First-principles data

| crystal | case | theory | remark | result |
|---|---|---|---|---|
| vacancy-compensated Lu-doped Pca2₁ HfO2, Lu on 18.8% of cation sites and vacancies on 4.69% of O sites | stress-free, single Hf26Lu6O61 special quasirandom structure, lowest-barrier path found without constraints for polarization reversal in 32 formula units | HSE06 on r²SCAN+rVV10 geometries | the polar phase is strongly distorted; a more distorted form of the stress-free polar phase is lower | computed bandgap energy (at the transition state) 5.34 eV |
| Si-substituted Pbca ZrO2 (antipolar orthorhombic), Si/(all cations) = 6.25% | in-plane lattice fixed to the polar phase's (001) plane at -3% biaxial strain, most stable orientation of this phase, one Zr30Si2O64 special quasirandom structure | DFT-PBEsol | not checked against measurements | computed bandgap energy (counting any defect levels) 3.45 eV |
| rutile-type TiO2 | epitaxial (111) film, -2% in-plane biaxial strain, C2/m symmetry | HSE06 on r²SCAN+rVV10 geometries | not checked against measurements | computed bandgap energy 3.43 eV |
| polar orthorhombic HfO2 (space group Pca2₁) | (101) thin film under +1% biaxial strain | HSE06 on r²SCAN+rVV10 geometries | not checked against measurements | computed bandgap energy 6.10 eV |
| lanthanum- and yttrium-doped Pca2_1 Hf0.5Zr0.5O2 with the two dopants on 3.12% and 3.12% of the cation sites respectively and 1.56% of the O sites vacant for charge compensation | zero external stress, random alloy modelled by one Hf15Zr15LaYO63 SQS | HSE06 on r²SCAN+rVV10 geometries | not checked against measurements | computed bandgap energy (counting any defect levels) 4.93 eV |
| layered hexagonal (held flat) GaN with Sc on 12.5% of the cation sites | stress-free, one quasi-random Ga42Sc6N48 cell | HSE06 on r²SCAN+rVV10 geometries | this method missed its lab check | computed bandgap energy (counting any defect levels) 2.76 eV |
| layered hexagonal (held flat) Al0.67Sc0.33N with Ga on 8.33% of the cation sites | clamped to the wurtzite phase's (0001) plane at 0% biaxial strain, one quasi-random Al28Sc16Ga4N48 cell | HSE06 on r²SCAN+rVV10 geometries | this method missed its lab check | computed bandgap energy (counting any defect levels) 2.65 eV |
| P42/nmc Hf0.5Zr0.5O2 containing 3.12 cation% Ge and non-compensating O vacancies on 3.12% of the O sublattice | zero external stress, random alloy modelled by one Zr16Hf15GeO62 SQS | HSE06 on r²SCAN+rVV10 geometries | not checked against measurements | computed bandgap energy (counting any defect levels) 2.30 eV |
| antipolar orthorhombic (Pbca) ZrO2 with Si on 6.25% of cation sites and uncompensated O vacancies on 3.12% of O sites | zero external stress, random alloy modelled by one Zr30Si2O62 SQS | DFT-PBEsol | not checked against measurements | computed bandgap energy (counting any defect levels) 1.06 eV |
| rutile-type TiO2 | (101)-oriented film, 25% of the strain needed to match SnO2, P1 symmetry | r²SCAN+rVV10 | not checked against measurements; its symmetry isn't settled | computed bandgap energy 2.23 eV |
| Si:Hf0.5Zr0.5O2 in the non-polar Pbcn phase, 18.8% Si on cation sites | zero external stress, random alloy modelled by one Hf13Zr13Si6O64 SQS | r²SCAN+rVV10 | not checked against measurements | computed bandgap energy (counting any defect levels) 4.32 eV |
| HfO2:Er (6.25 cat%) in the monoclinic P21/c phase with compensating V_O on 1.56% of sites | in-plane lattice fixed to the polar phase's (111) plane at +2% biaxial strain, most stable orientation of this phase, one Hf30Er2O63 special quasirandom structure | HSE06 on r²SCAN+rVV10 geometries | not checked against measurements; 4f levels left out | computed bandgap energy (counting any defect levels) 5.30 eV |
| (Al, F) co-doped rutile TiO2 with 1 Al replacing Ti and 1 F replacing O in 8 formula units | coherent epitaxial (101) film on MoO2, most stable of the arrangements tested, P1 structure | DD-PBE0 on r²SCAN+rVV10 geometries | not checked against measurements; for one orientation of the dopants | computed bandgap energy 3.72 eV |
| anatase TiO2 with 1 Al for Ti and 1 Sb for Ti in 16 formula units | lowest arrangement found, stress-free, space group Pmm2 | DD-PBE0 on r²SCAN+rVV10 geometries | not checked against measurements | computed bandgap energy 3.64 eV |
| Si-doped t-ZrO2 (P42/nmc) at 12.5% of cation sites, with dopants filling successive neighbouring cation planes perpendicular to the polar-phase b axis | no applied stress or strain, modeled with a Zr28Si4O64 cell | HSE06 on r²SCAN+rVV10 geometries | not checked against measurements | computed bandgap energy (counting any defect levels) 5.54 eV |
| vacancy-compensated Mg-doped Pca2₁ Hf0.5Zr0.5O2, Mg on 3.12% of cation sites and vacancies on 1.56% of O sites | (001) film, +3% epitaxial strain, one Zr16Hf15MgO63 SQS supercell | HSE06 on r²SCAN+rVV10 geometries | not checked against measurements | computed bandgap energy (counting any defect levels) 5.22 eV |
| perovskite SrTiO3:La,Sc (1 La_Sr + 1 Sc_Ti per 8 f.u.) | one quasi-random cell, stress-free, space group R3 | DFT (LDA) | not checked against measurements; its symmetry isn't settled | computed bandgap energy 2.14 eV |
| wz-Al0.75Sc0.25N with a cation-site Y concentration of 16.7% | uniform switching path through layered-hexagonal, (0001) film, ε_biax = -1%, one quasirandom Al28Sc12Y8N48 cell | HSE06 on r²SCAN+rVV10 geometries | - | computed bandgap energy (at the transition state) 2.40 eV |
| antiparallel bilayer of boron phosphide on WS2 in AbA Ba stacking | stacking written from the bottom layer up, anion sites capitalized, lattice mismatch fully accommodated by strain | rev-vdW-DF2 with spin-orbit coupling | not checked against measurements | computed bandgap energy 0.94 eV |
| (Sc, Nb) co-doped monoclinic HfO2 (P21/c) with 6.25% Sc and 6.25% Nb on the cation sites | zero external stress, random alloy modelled by one Hf28Sc2Nb2O64 SQS | HSE06 on r²SCAN+rVV10 geometries | not checked against measurements | computed bandgap energy (counting any defect levels) 4.58 eV |
| lanthanum and tantalum co-doped tetragonal-phase Hf0.5Zr0.5O2 (P42/nmc), at 3.12% and 3.12% of cation sites, respectively | zero external stress, random alloy modelled by one Hf15Zr15LaTaO64 SQS | DFT (LDA) | not checked against measurements | computed bandgap energy (counting any defect levels) 3.85 eV |
| rutile TiO2 with 1 Ca for Ti and 2 F for O in 16 formula units | lowest arrangement found, stress-free, space group P1 | HSE06 on r²SCAN+rVV10 geometries | not checked against measurements; the rutile cell can't hold a distortion that may lower it | computed bandgap energy 3.49 eV |
| ZrO2 doped with 12.5% V (cation-site basis) in the polar orthorhombic Pca2_1 phase, with 3.12% cation vacancies (cation-site basis) as charge compensation | no applied stress, Zr27V4O64 quasirandom supercell (one configuration), homogeneous reversal via polar-spacer layer interchange | HSE06 on r²SCAN+rVV10 geometries | - | computed bandgap energy (at the transition state) 3.08 eV |
| α-PbO2-type TiO2 with 1 In for Ti and 1 P for Ti in 8 formula units | lowest arrangement found, stress-free, space group P1 | HSE06 on r²SCAN+rVV10 geometries | not checked against measurements; the α-PbO2-type cell's phonons weren't tested | computed bandgap energy 4.31 eV |